Calculated properties

| crystal | system | method | remark | peak total electron-impact ionisation cross-section [Å²] | electron energy at the peak of the ionisation cross section [eV] |
|---|---|---|---|---|---|
| gaseous WClBr4 | name: tetrabromochlorotungsten | binary-encounter-Bethe (BEB) theory on G0W0 levels//ωB97X-D3(BJ) | not checked against measurements | 25.8 | 62 |